Calculated properties

Task: estimate the r2SCAN+rVV10 result for the Mo3Ga3Ge2As (20-1) surface (C2, No. 5).
Answer: surface energy 1.79 J m⁻²